Computed values

TiPtPd2 [P4/mmm] was studied in DFT-r2SCAN (remark: without LO-TO splitting), where its maximum zone-center phonon frequency (no LO-TO splitting) equals 212 cm^-1. Within DFT-r2SCAN, SrAu2SiS3Se [P1] (remark: without LO-TO splitting) is found to have a maximum zone-center phonon frequency (no LO-TO splitting) of 504 cm^-1. Within DFT-PBEsol, La2NiO2 [I4/mmm] (remark: doubtful: the cell's symmetry or starting geometry may have kept it from a lower structure; without LO-TO splitting) is found to have a maximum zone-center phonon frequency (no LO-TO splitting) of 303 cm^-1. SrPtP [P6_3/mmc] was studied in DFT-PBEsol (remark: without LO-TO splitting), where its maximum zone-center phonon frequency (no LO-TO splitting) equals 318 cm^-1.